Computed values

With r2SCAN with half a core hole, we obtain for an O atom (of a hydroxyl; neighbours Zn at 1.96 Å (which has 5 O), Zn at 2.11 Å (5 O), In at 2.26 Å (5 O); H at 0.974 Å; 0.97 Å from the defect) at interstitial H (charge +1; as a hydroxyl; nearest metals Zn at 2.3 Å, Zn at 2.4 Å, In at 2.5 Å, Ga at 2.7 Å and Ga at 3.4 Å) in amorphous InGaZnO4 of low density (5.53 g/cm³) (1 eV broadening, energy scale calibrated to ZnO's measured peak) (remark: such values missed their lab check; a learned potential made the glass) an O K-edge absorption onset at a cross section of 0.25 Mb of 533.86 eV, an intensity-weighted mean energy of the O K-edge absorption (528–548 eV) of 540.07 eV, an O K-edge NEXAFS peak position (1st of 2) of 537.4 eV and a photon energy of O K-edge absorption peak 2 of 2 of 539.5 eV.
With r2SCAN with half a core hole, we obtain for an O atom (neighbours Zn at 1.98 Å (which has 4 O), In at 2.05 Å (4 O), In at 2.22 Å (6 O); 2.28 Å from the defect) at an O vacancy (charge +2; the missing O was bonded to 3 In and 1 Zn; nearest metals Zn at 2.1 Å, In at 2.2 Å, In at 2.4 Å, In at 2.6 Å and In at 3.5 Å) in non-crystalline In–Ga–Zn oxide with [In]:[Ga]:[Zn] = 2:1:3 (broadening of 1 eV, energy axis shifted so the ZnO peak matches experiment) (remark: such values missed their lab check; a learned potential made the glass; includes a lasting rearrangement of the glass) an O K-edge absorption onset at a cross section of 0.25 Mb of 530.94 eV, an intensity-weighted mean energy of the O K-edge absorption (528–548 eV) of 538.15 eV, an O K-edge NEXAFS peak position (1st of 4) of 532.3 eV, a photon energy of O K-edge absorption peak 2 of 4 of 534.4 eV, an O K-edge absorption peak energy (3rd of 4 peaks) of 539.8 eV and an O K-edge XANES peak energy (peak 4 of 4) of 545.4 eV.
Calculations on the mean spectrum of 8 random O atoms in amorphous ternary oxide containing gallium and zinc in a mole ratio of 1 to 2 (defect-free, melt-quenched sample 1, broadened by 1 eV, energy scale aligned to the experimental peak of ZnO) with LAK with a full core hole on r2SCAN geometries (remark: such values missed their lab check; a learned potential made the glass) yield an O K-edge absorption onset at a cross section of 0.25 Mb of 532.38 eV, an intensity-weighted mean energy of the O K-edge absorption (528–548 eV) of 538.62 eV and an E<sub>peak</sub> of the O K-edge absorption (single peak) of 535.0 eV.
With r2SCAN with half a core hole, we obtain for an O atom (neighbours Zn at 1.93 Å (which has 4 O), Zn at 2.03 Å (4 O), Zn at 2.05 Å (4 O), In at 2.22 Å (6 O)) in amorphous ternary oxide containing indium and zinc in a mole ratio of 2 to 1 (defect-free, melt-quenched sample 1, broadened by 1 eV, energy scale aligned to the experimental peak of ZnO) (remark: such values missed their lab check; a learned potential made the glass) an O K-edge absorption onset at a cross section of 0.25 Mb of 531.95 eV, an intensity-weighted mean energy of the O K-edge absorption (528–548 eV) of 538.62 eV, an O K-edge NEXAFS peak position (1st of 3) of 534.6 eV, a photon energy of O K-edge absorption peak 2 of 3 of 540.6 eV and an O K-edge absorption peak energy (3rd of 3 peaks) of 545.7 eV.
Calculations on an O atom (neighbours Ga at 1.97 Å (which has 5 O), In at 2.17 Å (6 O), Ga at 2.18 Å (5 O), In at 2.19 Å (7 O)) in amorphous ternary oxide containing indium and gallium in a mole ratio of 2 to 1 (defect-free, melt-quenched sample 5, broadened by 1 eV, energy scale aligned to the experimental peak of ZnO) with r2SCAN with a full core hole (remark: such values missed their lab check; a learned potential made the glass) yield an O K-edge absorption onset at a cross section of 0.25 Mb of 531.84 eV, an intensity-weighted mean energy of the O K-edge absorption (528–548 eV) of 538.61 eV, an O K-edge NEXAFS peak position (1st of 2) of 533.5 eV and a photon energy of O K-edge absorption peak 2 of 2 of 536.7 eV.
With r2SCAN with a full core hole, we obtain for an O atom (neighbours Ga at 1.89 Å (which has 3 O), Zn at 1.93 Å (4 O), In at 2.11 Å (5 O); 3.18 Å from the defect) at an O vacancy (charge 0; the missing O was bonded to 2 In, 1 Ga and 1 Zn; nearest metals Zn at 1.7 Å, Ga at 1.7 Å, In at 2.6 Å, In at 3.0 Å and In at 3.7 Å) in non-crystalline In–Ga–Zn oxide with [In]:[Ga]:[Zn] = 3:2:1 (broadening of 1 eV, energy axis shifted so the ZnO peak matches experiment) (remark: such values missed their lab check; a learned potential made the glass) an O K-edge absorption onset at a cross section of 0.25 Mb of 531.05 eV, an intensity-weighted mean energy of the O K-edge absorption (528–548 eV) of 538.62 eV, an O K-edge NEXAFS peak position (1st of 5) of 533.1 eV, a photon energy of O K-edge absorption peak 2 of 5 of 535.3 eV, an O K-edge absorption peak energy (3rd of 5 peaks) of 537.6 eV and an O K-edge XANES peak energy (peak 4 of 5) of 539.1 eV.
Calculations on an O atom (neighbours Ga at 1.89 Å (which has 5 O), Ga at 2.00 Å (5 O), In at 2.18 Å (7 O), In at 2.29 Å (6 O)) in amorphous ternary oxide containing indium and gallium in a mole ratio of 1 to 1 (defect-free, melt-quenched sample 8, broadened by 1 eV, energy scale aligned to the experimental peak of ZnO) with LAK with a full core hole on r2SCAN geometries (remark: such values missed their lab check; a learned potential made the glass) yield an O K-edge absorption onset at a cross section of 0.25 Mb of 532.35 eV, an intensity-weighted mean energy of the O K-edge absorption (528–548 eV) of 539.05 eV, an O K-edge NEXAFS peak position (1st of 3) of 534.3 eV, a photon energy of O K-edge absorption peak 2 of 3 of 539.2 eV and an O K-edge absorption peak energy (3rd of 3 peaks) of 543.6 eV.